Computed values

Task: estimate the DFT-r2SCAN result for Sc2AsP in P63/mmc, hexagonal.
Answer: net spin moment 0.00 μB/atom

Task: estimate the r2SCAN+rVV10 result for Ag2AlBSe4 in I-4, tetragonal.
Answer: net spin moment 0.00 μB/atom

Task: estimate the DFT-r2SCAN result for VW2Ni4Pt2 in Immm.
Answer: net spin moment 0.00 μB/atom

Q: What does DFT-PBEsol give for TaAu2 in P6222, hexagonal?
A: The net spin moment is 0.00 μB/atom.

Task: estimate the SCAN result for SrLaSiO3N in Pnma.
Answer: net spin moment 0.00 μB/atom

Q: What does DFT-r2SCAN give for KZr2Au3Ga3 in P-6m2, hexagonal?
A: The net spin moment is 0.00 μB/atom.

Q: What does r2SCAN+U give for LiSr7Cu24O32 in Cmm2, orthorhombic (remark: the magnetic order is undecided)?
A: The net spin moment is 0.00 μB/atom.

Q: What does DFT-r2SCAN give for ZnGa2Se2S2 in P-421m, tetragonal?
A: The net spin moment is 0.00 μB/atom.

Q: What does DFT-HSE06 give for PaHf2O2N3 in Cmcm?
A: The net spin moment is 0.00 μB/atom.

Task: estimate the DFT-r2SCAN result for Tc3FeAl8 in P4/mmm.
Answer: net spin moment 0.19 μB/atom

Q: What does DFT-r2SCAN give for LiAlF4 in P21/c?
A: The net spin moment is 0.00 μB/atom.

Q: What does DFT-r2SCAN give for Sc2RuPt in Fm-3m, cubic?
A: The net spin moment is 0.00 μB/atom.

Q: What does DFT-HSE06 give for Zn6ScTi2O4N5 in Cmc21, orthorhombic?
A: The net spin moment is 0.00 μB/atom.

Task: estimate the r2SCANh result for Cu2Mg13O16 in C2/m, monoclinic (remark: the magnetic order is undecided).
Answer: net spin moment 0.13 μB/atom

Task: estimate the r2SCAN+rVV10 result for NaTlTe2 in I-42d, tetragonal.
Answer: net spin moment 0.00 μB/atom

Q: What does DFT-r2SCAN give for LiBe2BO4 in Pmn21, orthorhombic?
A: The net spin moment is 0.00 μB/atom.